Calculated properties

formula & system & theory & remark & result \\
\hline
fully strained Si$_{0.75}$Ge$_{0.25}$(001)-(2×1) on the Si lattice, H-covered, in-plane strain −1.0% & reaction Si2H6(g) + H* → SiH3* + SiH4(g) (exchange with a surface group; the molecule's Si atom gives one of its own H atoms to the leaving group, and takes the surface's) at a surface Si atom, 2.36 nm² simulation cell & transition-state theory on r2SCAN+rVV10 & not checked against measurements; one random arrangement of the alloy & log10 of the rate in s⁻¹ per unoccupied site for gas-phase reactant at 1 Torr crossing the barrier at 400 °C -9.5; log10 of the rate in s⁻¹ per unoccupied site for gas-phase reactant at 1 Torr crossing the barrier at 600 °C -6.7; log10 of the rate in s⁻¹ per unoccupied site for gas-phase reactant at 1 Torr crossing the barrier at 800 °C -4.9; log10 of the rate in s⁻¹ per unoccupied site for gas-phase reactant at 1 Torr crossing the barrier at 1000 °C -3.6; base-10 logarithm of the rate constant (s⁻¹) at 400 °C, with the adsorbed state as the initial state -1.1; base-10 logarithm of the rate constant (s⁻¹) at 600 °C, with the adsorbed state as the initial state 2.0 \\
gas-phase reaction CH3C(CH2)NH2 → CH3C(CH2)NH + H & - & a collision-limit estimate on r2SCAN-D4//PBE0-D3(BJ) with Lindemann falloff & not checked against measurements & log k upper limit (base 10, k in s⁻¹) at 300 °C and 100 Pa N$_2$ -15.7 \\
a-In–Ga–Zn–O with cation ratio In:Ga:Zn = 10:1:1 & In atom (bonded to 5 O; 3.61 Å from the defect) at an O vacancy holding one H (charge +1; as H on metal; the missing O was bonded to 3 In; nearest metals In at 1.8 Å, In at 2.2 Å, In at 2.3 Å, In at 3.2 Å and In at 3.6 Å) & DFT-r2SCAN & such values missed their lab check, which had only other elements; a learned potential made the glass & C_Q(¹¹⁵In) -244 MHz; EFG asymmetry parameter η 0.71 \\
gas-phase dissociation MoCl2(OMe) → MoCl(OMe) + Cl & - & B2GP-PLYP-D3(BJ)//ωB97X-D3(BJ) & not checked against measurements & bond dissociation energy (BDE) at 0 K 4.26 eV \\
carbon–gallium neutral-atom pair in isolation & lowest electronic state found, relative to the separated-atom limit & scalar-relativistic Hartree-Fock & not checked against measurements & interaction energy at a separation of 0.4 Å 767.2 eV; interaction energy at a separation of 0.45 Å 545.7 eV; interaction energy at a separation of 0.5 Å 390.9 eV; interaction energy at a separation of 0.6 Å 212.2 eV; interaction energy at a separation of 0.7 Å 123.9 eV; interaction energy at a separation of 0.8 Å 76.47 eV \\
gas-phase reaction Ru(dmp)3 → Ru(dmp)2 + dmp & dmp: 3-dimethylaminopropyl & PBE0-D3(BJ) & - & r(Ru-C), leaving ligand, reactant geometry 2.064 Å; r(Ru-N), leaving ligand, reactant geometry 2.486 Å; Σ(Wiberg-Mayer bond orders) to the leaving ligand 0.92; net Bader charge on the leaving group in the reactant -0.29 e; vertical electronic dissociation energy (unrelaxed fragments) 387 kJ/mol \\
chromium–indium neutral-atom pair in isolation & lowest-energy spin-unrestricted solution found & scalar-relativistic Hartree-Fock & unlike r2SCAN's & difference between the numbers of majority- and minority-spin electrons at 0.25 Å 3; difference between the numbers of majority- and minority-spin electrons at 0.3 Å 1; difference between the numbers of majority- and minority-spin electrons at 0.7 Å 3; difference between the numbers of majority- and minority-spin electrons at 0.8 Å 3; difference between the numbers of majority- and minority-spin electrons at 0.9 Å 3; difference between the numbers of majority- and minority-spin electrons at 1.1 Å 7 \\
tungsten-doped monoclinic Hf$_{0.5}$Zr$_{0.5}$O$_2$, S.G. P21/c, cation-site fractions 12.5% W and 6.25% compensating vacancies & stress-free, Zr$_{14}$Hf$_{12}$W$_4$O$_{64}$ SQS supercell, one configuration & r2SCAN+rVV10 & - & Q$_{Bader}$(W), mean 3.09 e; Q$_{Bader}$(Hf), mean 2.72 e; Q$_{Bader}$(Zr), mean 2.69 e; Q$_{Bader}$(O), mean -1.29 e \\